Computed values

Task: estimate the HSE06 on r2SCAN geometries result for an In atom (bonded to 5 O and 1 H; to 5 O without the defect; 1.98 Å from the defect) at interstitial H (charge -1; as H on metal; nearest metals In at 1.8 Å, In at 2.0 Å, Ga at 3.2 Å, In at 3.3 Å and Zn at 3.5 Å) in amorphous InGaZnO_x (In/Ga/Zn molar ratio 10/1/1) (remark: such values missed their lab check, which had only other elements; a learned potential made the glass; usually not the lowest form at this charge).
Answer: QCC C_Q for In-115 -166 MHz

Task: estimate the r²SCAN result for an In atom (bonded to 5 O at 2.08 to 2.24 Å) in amorphous InGaZnO_x (In/Ga/Zn molar ratio 4/1/1) (pristine, quenched model 1) (remark: such values missed their lab check, which had only other elements; a learned potential made the glass).
Answer: QCC C_Q for In-115 282 MHz and electric field gradient asymmetry parameter 0.45

Q: What does r²SCAN give for an In atom (bonded to 5 O and 1 H; to 6 O without the defect; 2.27 Å from the defect) at an O vacancy holding two H (charge +2; as one H on metal and a hydroxyl; the missing O was bonded to 2 In and 1 Ga; nearest metals Ga at 1.9 Å, In at 2.0 Å, In at 2.3 Å, Ga at 3.3 Å and Zn at 3.6 Å) in InGaZnO4 (amorphous, quench rate = 3 K/ps) (remark: such values missed their lab check, which had only other elements; a learned potential made the glass)?
A: The QCC C_Q for In-115 is 255 MHz and the electric field gradient asymmetry parameter is 0.44.

Q: What does r²SCAN give for an In atom (bonded to 5 O; 2.86 Å from the defect) at interstitial H (charge +1; as a hydroxyl; nearest metals In at 2.5 Å, In at 2.5 Å, In at 2.6 Å, In at 2.7 Å and In at 2.8 Å) in glassy In2O3 (remark: such values missed their lab check, which had only other elements; a learned potential made the glass)?
A: The QCC C_Q for In-115 is -241 MHz and the electric field gradient asymmetry parameter is 0.16.

Task: estimate the HSE06 on r2SCAN geometries result for an In atom (bonded to 5 O; 3.33 Å from the defect) at an O vacancy holding one H (charge +1; as H on metal; the missing O was bonded to 4 Zn; nearest metals Zn at 1.8 Å, Zn at 1.8 Å, Zn at 2.4 Å, Zn at 2.9 Å and Zn at 3.1 Å) in a-In-Zn-O (cation ratio In:Zn = 1:5) (remark: such values missed their lab check, which had only other elements; a learned potential made the glass).
Answer: QCC C_Q for In-115 98 MHz

Task: estimate the LAK on r2SCAN geometries result for an In atom (with a share of the trapped electrons; neighbours O at 2.09, 2.12 and 2.34 Å; nearest metal Zn at 2.95 Å; 3.65 Å from the defect) at interstitial H (charge -1; as a hydroxyl; nearest metals Zn at 2.7 Å, In at 2.7 Å, In at 2.8 Å, Zn at 2.8 Å and In at 3.0 Å) in a-In-Zn-O (cation ratio In:Zn = 1:1) (remark: such values missed their lab check, which had only other elements; a learned potential made the glass; it may ionize in a larger cell; metals trap two of the electrons, and in HSE06 such forms are almost never as stable as charge +1; includes a lasting rearrangement of the glass; the sign means little, as η is near 1).
Answer: QCC C_Q for In-115 -352 MHz and electric field gradient asymmetry parameter 0.92

Task: estimate the r²SCAN result for an In atom (bonded to 6 O; to 5 O without the defect; 3.56 Å from the defect) at an O vacancy (charge +2; the missing O was bonded to 1 In and 2 Ga; nearest metals Ga at 2.0 Å, Ga at 2.1 Å, In at 2.2 Å, Ga at 3.2 Å and In at 3.2 Å) in a-In-Ga-O (cation ratio In:Ga = 3:1) (remark: such values missed their lab check, which had only other elements; a learned potential made the glass).
Answer: QCC C_Q for In-115 306 MHz and electric field gradient asymmetry parameter 0.29

Task: estimate the LAK on r2SCAN geometries result for an In atom (bonded to 5 O and 1 H; to 6 O without the defect; 2.08 Å from the defect) at an O vacancy holding one H (charge -1; as H on metal; the missing O was bonded to 2 In, 1 Ga and 1 Zn; nearest metals In at 1.5 Å, In at 1.8 Å, In at 2.6 Å, In at 2.8 Å and Ga at 3.4 Å) in amorphous In-Ga-Zn oxide (In:Ga:Zn = 2:3:1) (remark: such values missed their lab check, which had only other elements; a learned potential made the glass; metals trap two of the electrons, and in HSE06 such forms are almost never as stable as charge +1).
Answer: QCC C_Q for In-115 210 MHz

Task: estimate the LAK on r2SCAN geometries result for an In atom (bonded to 4 O; 3.50 Å from the defect) at interstitial H (charge +1; as a hydroxyl; nearest metals Zn at 2.4 Å, Zn at 2.5 Å, In at 2.8 Å, Ga at 3.0 Å and In at 3.1 Å) in amorphous InGaZnO_x (In/Ga/Zn molar ratio 2/1/2) (remark: such values missed their lab check, which had only other elements; a learned potential made the glass).
Answer: QCC C_Q for In-115 -178 MHz

Task: estimate the r²SCAN result for an In atom (bonded to 6 O; 3.30 Å from the defect) at an O vacancy holding two H (charge 0; as two H on metals; the missing O was bonded to 1 In and 2 Zn; nearest metals Zn at 2.2 Å, In at 2.2 Å, Zn at 2.4 Å, In at 2.9 Å and Zn at 3.2 Å) in amorphous InGaZnO_x (In/Ga/Zn molar ratio 2/1/3) (remark: such values missed their lab check, which had only other elements; a learned potential made the glass).
Answer: QCC C_Q for In-115 -148 MHz and electric field gradient asymmetry parameter 0.55

Q: What does r²SCAN give for an In atom (with a share of the trapped electrons; neighbours O at 2.20, 2.20, 2.22 and 2.40 Å; nearest metal Ga at 2.91 Å; 1.76 Å from the defect) at an O vacancy (charge 0; the missing O was bonded to 1 In and 3 Ga; nearest metals In at 1.8 Å, Ga at 1.9 Å, Ga at 2.3 Å, Ga at 2.3 Å and Ga at 3.2 Å) in amorphous In-Ga oxide (In:Ga = 1:2) (remark: such values missed their lab check, which had only other elements; a learned potential made the glass)?
A: The QCC C_Q for In-115 is 357 MHz and the electric field gradient asymmetry parameter is 0.78.

Task: estimate the r2SCAN with semicore states result for an In atom (bonded to 5 O at 2.03 to 2.25 Å) in amorphous InGaZnO_x (In/Ga/Zn molar ratio 1/3/2) (pristine, quenched model 5) (remark: such values missed their lab check, which had only other elements; a learned potential made the glass).
Answer: QCC C_Q for In-115 -191 MHz